Simulation summary

DFT-HSE06 predicts that substitutional Pb on the Ba site (Pb_Ba) (site 2 of 3) in Ba₅Hf₄S₁₃ (space group No. 139) (substitution level 1/10) has a substitution energy of 4.62 eV. DFT-HSE06 predicts that the (11-20) Sc₄C₂SbTe surface (space group No. 187) (6.9 Å slab) has a computed band gap of 1.09 eV.